1. Hf1 Ir1 Li1 Si1 in F-43m: DFT (PBEsol) (remark: without LO-TO splitting) highest-frequency Γ mode without LO–TO splitting 427 cm⁻¹
2. Pd4 Sn1 U1 in F-43m: MACE-MPA-0 (machine-learned potential) (remark: without LO-TO splitting) highest-frequency Γ mode without LO–TO splitting 259 cm⁻¹
3. Ga1 Li8 in I4/mmm: DFT (r2SCAN) (remark: without LO-TO splitting) highest-frequency Γ mode without LO–TO splitting 345 cm⁻¹
4. Cd3 Cu4 Rh1 in I4/mmm: hybrid DFT (HSE06) (remark: without LO-TO splitting) highest-frequency Γ mode without LO–TO splitting 191 cm⁻¹
5. Be1 Cd1 Hg1 S3 in Cm: DFT (PBEsol) (remark: without LO-TO splitting) highest-frequency Γ mode without LO–TO splitting 546 cm⁻¹
6. C2H2N6O4 in P21/c, at p = 6 GPa: r2SCAN+D3(BJ) (remark: without LO-TO splitting) highest-frequency Γ mode without LO–TO splitting 3228 cm⁻¹
7. Co1 Ru7 in R-3m: SevenNet-0 (machine-learned potential) (remark: without LO-TO splitting) highest-frequency Γ mode without LO–TO splitting 203 cm⁻¹
8. Al4 Cu3 Ru1 in P4/mmm: MACE-MPA-0 (machine-learned potential) (remark: without LO-TO splitting) highest-frequency Γ mode without LO–TO splitting 327 cm⁻¹
9. F4 Sb1 Tl1 in C2: SevenNet-0 (machine-learned potential) (remark: doubtful: it relaxed to a cell whose proportions differ from the given one's by over 8%; without LO-TO splitting) highest-frequency Γ mode without LO–TO splitting 465 cm⁻¹
10. Cd1 Li1 Rb1 Se2 in I-4m2: DFT (LDA) (remark: without LO-TO splitting) highest-frequency Γ mode without LO–TO splitting 346 cm⁻¹
11. ordered Ba0.5Ca0.5Cu2O3 in Pmm2: MACE-MPA-0 (machine-learned potential) (remark: without LO-TO splitting) highest-frequency Γ mode without LO–TO splitting 577 cm⁻¹
12. In1 Na1 Se2 in R-3m, using the NaInS2 cell parameters: DFT (PBEsol) (remark: without LO-TO splitting) highest-frequency Γ mode without LO–TO splitting 231 cm⁻¹
13. CaMgSn2O6 in Pmn21: rigid-ion Morse (force field) (remark: without LO-TO splitting) highest-frequency Γ mode without LO–TO splitting 822 cm⁻¹
14. Mg1 Ni1 O3 Pt3 S5 in Cm: PET-OMat-S (machine-learned potential) (remark: without LO-TO splitting) highest-frequency Γ mode without LO–TO splitting 530 cm⁻¹
15. ordered Hg0.5Mg0.5S in R3m: PET-OMat-S (machine-learned potential) (remark: without LO-TO splitting) highest-frequency Γ mode without LO–TO splitting 315 cm⁻¹
16. C1 Ta2 Zn2 in R-3m: DFT (PBEsol) (remark: without LO-TO splitting) highest-frequency Γ mode without LO–TO splitting 700 cm⁻¹
17. C1 O1 Se1 in R3m: r2SCAN+D3(BJ) (remark: without LO-TO splitting) highest-frequency Γ mode without LO–TO splitting 2014 cm⁻¹
18. Ag2 Ca1 in P6/mmm: DFT (PBEsol) (remark: without LO-TO splitting) highest-frequency Γ mode without LO–TO splitting 163 cm⁻¹
19. BaSiAs2O8 in C2/m: SevenNet-0 (machine-learned potential) (remark: without LO-TO splitting) highest-frequency Γ mode without LO–TO splitting 926 cm⁻¹
20. Ba2 O1 Pb2 Sb2 in I4/mmm: SevenNet-l3i5 (machine-learned potential) (remark: without LO-TO splitting) highest-frequency Γ mode without LO–TO splitting 159 cm⁻¹
21. Nb2AuAl3 in R-3m: DFT (PBEsol) (remark: without LO-TO splitting) highest-frequency Γ mode without LO–TO splitting 534 cm⁻¹
22. Ti8 W1 in I4/mmm: PET-OMat-S (machine-learned potential) (remark: without LO-TO splitting) highest-frequency Γ mode without LO–TO splitting 236 cm⁻¹
23. Ca4 O10 Ti3 in I4/mmm: MACE-MPA-0 (machine-learned potential) (remark: without LO-TO splitting) highest-frequency Γ mode without LO–TO splitting 786 cm⁻¹
24. C6 F4 S4 in P21/c: r2SCAN+D3(BJ) (remark: without LO-TO splitting) highest-frequency Γ mode without LO–TO splitting 1717 cm⁻¹